DFT results

Dy12Ge5S28 (P1, no. 1) was studied in HSE06, of the electrons alone, at long wavelengths, where its optical birefringence equals 0.037 and its optical index n equals 2.567.

MgCaBaAs2 (Cmc21, no. 36) was studied in r2SCAN+rVV10, where its r2SCAN phonon thermal conductivity in the a direction at 300 K from Boltzmann transport theory equals 2.95 W/m-K, its b-axis lattice thermal conductivity at 300 K from the Boltzmann transport equation with r2SCAN equals 1.86 W/m-K, its phonon thermal conductivity along the c axis at 300 K from r2SCAN Boltzmann transport calculations equals 2.09 W/m-K, its r2SCAN BTE mean free path Λ_50 at 50% thermal conductivity accumulation at 300 K equals 30.1 nm, its average lattice thermal conductivity κ_L at 300 K without isotope scattering (Boltzmann transport equation, r2SCAN) equals 2.32 W/m-K and its 4-phonon to total scattering rate ratio for heat-carrying modes (phonon BTE, r2SCAN, 300 K) equals 6.4 %.

Cr2Sr3O7 (I4/mmm, no. 139) was studied in r2SCAN+U with independent particles and r2SCAN+U's gap, at long wavelengths, where its IPA birefringence Δn(0) in the static limit equals 0.464 and its long-wavelength refractive index (IPA) equals 2.67.

Within r2SCAN, from the optical spectrum, RhMnAs (P-62m, no. 189) is found to have a Drude plasma energy ħω_p of 2.44 eV.

Within DFT-HSE06, Mg2CdS3 (Fdd2) is found to have a calculated E_g of 3.6 eV.

MgP2 (Pna21, no. 33) was studied in DFT-r2SCAN, where its calculated direct gap E_g^dir equals 1.79 eV.

Within r2SCANh, ScRbTe4 (P4/nbm, no. 125) is found to have a magnetic moment per atom of 0.0 μB/atom.

K2CuC2O6 (Fdd2, no. 43) was studied in r2SCAN+U, where its ΔE_f equals -1.7 eV atom⁻¹.

Within AMSET without the carriers' screening of phonons (r2SCAN's bands fitted to HSE06's, with spin-orbit coupling), Cd3Te2Se (Cc, no. 9) is found to have a Fröhlich scattering fraction for holes in the impurity-free crystal at 600 K of 94 %, an AMSET p-type PF_best/PF_worst at 600 K and the optimal doping for the best axis of 1.1, a maximum p-type power factor along the best axis at 600 K from AMSET of 10.4 μW/(cm K²), an AMSET-predicted p-type electrical conductivity at a carrier density of 10¹⁹ cm⁻³ and T = 600 K of 25 S/cm and a hole mobility at p = 10¹⁹ cm⁻³ and 600 K (AMSET) of 16 cm²/(V s).

ullmannite-type IrBiTe was studied in r2SCAN's bands fitted to HSE06's (with spin-orbit coupling), where its energy gap E_g of the band structure used, at the HSE06+SOC level equals 0.86 eV.

A (010) slab of PtZr (Cmcm, no. 63) was studied in r2SCAN+rVV10, where its work function Φ equals 3.9 eV.

Within DD-RSH-CAM with spin-orbit coupling, MgCu2GeSe4 (I-4, no. 82) is found to have a calculated smallest vertical gap relative to the band gap E_g, both from DD-RSH-CAM of 0.00 eV.

Within r2SCAN+rVV10, GaLaTe2 (Pmc21, no. 26) is found to have a magnetic moment per atom of 0.0 μB/atom.

Within DFT-r2SCAN, Cr4MgLiSe8 (F-43m, no. 216) is found to have an incompressibility of 62 GPa.

Mn12Ge5 (I4/m, no. 87) was studied in DFT-r2SCAN, where its magnetic moment per atom equals 0.9 μB/atom.

A (121) slab of orthorhombic ZrCaO3 was studied in r2SCAN+rVV10, where its surface energy γ equals 1.6 J/m².

Bi2Sn2Te5 (P-3m1) was studied in DFT-r2SCAN, where its incompressibility equals 24 GPa.

Within DFT-HSE06, trirutile ZnSb2O6 is found to have a ΔE_f of -1.4 eV atom⁻¹.

The (111) surface of LaNiCuSn2 (P4/nmm) (no spin) was studied in DFT-r2SCAN, where its work function Φ equals 3.9 eV.

Within r2SCAN+U, MoBa3O6 (P21/c, no. 14) is found to have a static ε_r of 33.

PtLa2CaO6 (P21/c, no. 14) was studied in DFT-HSE06, where its calculated direct gap E_g^dir equals 4.07 eV.

Sn6Fe6Lu (P6/mmm, no. 191) was studied in DFT-r2SCAN, where its maximum local moment m_max equals 2.71 μB, its magnetic polarization J equals 0.00 T, its absolute value of the spin polarization at E_F equals 0.00 % and its ferromagnetic stabilization energy relative to the lowest competing magnetic order equals -9 meV per magnetic atom.

SnNi2Lu5 (I4/mcm, no. 140) (spin polarization neglected) was studied in DFT-r2SCAN, where its ΔE_f equals -0.5 eV atom⁻¹.

In experiments on Co2P (Pnma), the formation enthalpy is -196 kJ/mol, or -0.677 eV/atom (298 K). Within DFT-r2SCAN, Co2P (Pnma, no. 62) is found to have a ΔE_f of -0.4 eV atom⁻¹.